[PBEsol] Mg2Cd3Se2Te3 in Cm, (010) surface, 8.9 Å film: ionization potential = 5.6 eV
[r²SCAN+D3(BJ)] alpha-SnO in P4/nmm, sheet, 2 layers: mean distance to the nearest neighbour = 2.222 Å, height between the outermost atoms = 7.197 Å, mean spacing of the layers = 4.860 Å
[HSE06] monoclinic Au4Cu3In in C2/m, No. 12, neutral vacancy on the Cu sublattice (VCu) (next to 8 Au and 4 Cu), 32 atoms per supercell: density of states within about 0.4 eV of the Fermi level = 0.254 states/eV per atom
[HSE06] Zr3N in R-3c, neutral Zr vacancy, 32-atom cell, N-rich (remark: doubtful: it includes the strain energy of another functional's geometry): defect formation energy = 2.7 eV
[HSE12] trigonal Ga2Al2NP3(11-20) slab in P3m1, No. 156, d_slab = 9.2 Å: theoretical band gap = 2.6 eV
[vdW-DF3-opt2] monoclinic CdHg2Zn2Se5 in Cm, No. 8: theoretical gap between filled and empty levels = 0.000 eV
[PBEsol+SOC] orthorhombic TiAlO3 in Pnma, No. 62: theoretical band gap = 0.0 eV
[HLE17] rhombohedral RbTbS2 in R-3m, No. 166: largest spin moment on one atom = 5.477 μB
[PBEsol] Ti3Nb2 in I4/mmm, (001) surface, 21.8 Å film: surface energy = 1.8 J/m²
[HSE06] orthorhombic Ti3B4 in Immm, No. 71, Br at the B position (BrB) (3-fold site), 12.5% Br doping: density of states within about 0.4 eV of the Fermi level = 0.212 states/eV per atom
[PBEsol] orthorhombic CdAlInO4 in Imma, No. 74: energy of formation = -2.0 eV per atom
[PBEsol] Rb3LaCl6 in C2/m: lowest optical phonon at the zone centre (negative if imaginary) = -25.38 cm⁻¹
[revTPSS] rhombohedral SrCaNCl in R3m, No. 160: mean electron mass = 0.58 electron masses
[vdW-DF3-opt2] tetragonal ScTiPd2 in P4/mmm, No. 123, neutral Ti antisite on the Sc site (TiSc), 32 atoms per supercell: density of states within about 0.4 eV of the Fermi level = 1.209 states/eV per atom
[HSE06] BaIn4Ge2 in P42/mnm, (001) surface, 4.5 Å film (remark: doubtful: it includes the strain energy of another functional's geometry): surface energy = 0.5 J/m²
[r2SCAN] monoclinic Pd4Pt4Zn3 in Cm, No. 8: density = 14.38 g/cm³, mean distance to the nearest neighbour = 2.702 Å, lattice constant a = 8.717 Å, lattice constant b = 3.845 Å, lattice constant c = 10.05 Å, β of the conventional cell = 106.0 °
[r²SCAN+SOC] monoclinic Pt4CuGa(100) slab in C2/m, No. 12, d_slab = 11.0 Å: density of states within about 0.2 eV of the Fermi level = 0.663 states/eV per atom
[PBEsol] rhombohedral cadmium(II) sulfide(11-20) slab in R3m, No. 160, d_slab = 6.2 Å: ionization potential = 6.0 eV [experiment: CdS (P63mc): ionisation energy 7.21 eV]
[SG4] orthorhombic Hf2CoGe2 in Cmmm, No. 65, Ir at the Co position (IrCo), 1 in every 6 substituted: density of states within about 0.4 eV of the Fermi level = 0.461 states/eV per atom
[HSE06] Fr4AuBr3 in Cmmm, Ag substituting for Au, 1 in 4: theoretical widest gap near the Fermi level = 2.539 eV, theoretical gap between filled and empty levels = 2.539 eV
[r2SCAN] tetragonal VNi14Ge in P4/mmm, No. 123, neutral vacancy on the Ni sublattice (v_Ni) (site 1 of 5), 32 atoms per supercell (remark: doubtful): mean outward shift of the defect site's first shell of neighbours = -0.035 Å, largest shift of a host atom = 0.046 Å
[r2SCAN] BaMoF6, film, in (11-20) orientation,, around 11 Å in thickness, indices relative to the ordered structure's axes, outermost F exchanged for Cl: net moment = 0.2 μB per atom
[vdW-DF] trigonal HfMoSi in P31m, No. 157: density of states within about 0.4 eV of the Fermi level = 0.871 states/eV per atom
[PBEsol] ZrNb2Pt in Ama2: energy of formation = -0.5 eV per atom